{"formula": "cubic BaY2O4", "sg": "Fd-3m", "xc": "HSE", "G_VRH [GPa]": 36.98, "Young's modulus E in the Hill approximation [GPa]": 99.98, "elastic modulus C11 [GPa]": 142.7, "elastic modulus C12 [GPa]": 97.41, "elastic modulus C44 [GPa]": 51.35, "VRH Poisson's ratio": 0.352, "experimental value": "BaY2O4 (orthorhombic, Pnma): Young's modulus = 108 GPa"}
{"formula": "rhombohedral AgAl7", "sg": "R-3m", "case": "neutral H in an interstitial position, 32-atom supercell", "xc": "mBEEF", "near-Fermi-level density of states (DOS, window half-width ≈ 0.4 eV) [states/eV per atom]": 0.326}